## GeSb2Se4, nanosheet
HSEsol results
remark: doubtful
ionization potential: 5.08 eV

## Li2TaVSe6 in R3
DFT-PBEsol results
remark: doubtful: the gap is so narrow that the bands may be inverted
hole mass (harmonic mean over directions): 0.327 m_e

## ordered Hg0.5Zn0.5S in P3m1, +1% uniaxial deformation along [11-20]
Stillinger-Weber (force field) results
energy relative to the unstrained cell: 0.596 meV/atom
uniaxial stress, positive in tension: 0.859 GPa

## Li2SrSiO4 in P3121, at 15 GPa
GLLB-SC results
calculated band gap: 9.19 eV

## LiLu4GaS8 in F-43m
PET-OMat-S (machine-learned potential) results
lowest optical phonon at the zone centre (negative if imaginary): 47.75 cm⁻¹

## ScTlS2 in P63/mmc, +1% biaxial strain in the (10-10) plane
PET-OMAD-S (machine-learned potential) results
energy relative to the unstrained cell: 1.515 meV/atom
mean in-plane stress, positive in tension: 1.090 GPa

## ScGaSb2 in R-3m
PET-MAD-S 1.6 (machine-learned potential) results
bulk modulus: 63 GPa

## KBiVO4 in R-3
DFT-r2SCAN results
magnetic moment: 0.00 μB/atom

## Pb2TaTiO6 in Fm-3m
MACE-MPA-0 (machine-learned potential) results
longitudinal speed of sound in a polycrystal: 5.129 km/s
transverse speed of sound in a polycrystal: 2.642 km/s
elastic Debye temperature: 372.1 K

## ordered LiGaSi0.5Ge1.5O6 in P1, lattice fixed to that of Li2Al2SiGe3O12
DFT-PBE results
electron effective mass: 0.38 m_e

## TiTaMo6 in P4/mmm
rSCAN results
density of states within about 0.2 eV of the Fermi level: 0.547 states/eV per atom

## ordered Si0.125Ge0.875 in P-43m, (111)-plane biaxial strain: +1.6%
DFT-PBEsol results
lattice constant a: 5.699 Å
density: 4.816 g/cm³
mean distance to the nearest neighbour: 2.446 Å
shortest distance from Ge to its first shell of neighbours: 2.423 Å
longest distance from Ge to its first shell of neighbours: 2.483 Å
strain normal to the (111) plane: -0.732 %

## Mo3Mn3Sn2 in Pm
DFT (LDA) results
volume: 14.4 Å³/atom

## Y3TlP4 in Pm-3m
DFT (LDA) results
density of states within about 0.2 eV of the Fermi level: 0.268 states/eV per atom

## In2NAs in P-4m2, at a pressure of 4 GPa
HSEsol results
calculated band gap: 0.00 eV

## GeSi2O6 in C2, +2.4% axial strain along [001] at fixed cross-section
GLLB-SC results
remark: doubtful
hole mass (harmonic mean over directions): 4.493 m_e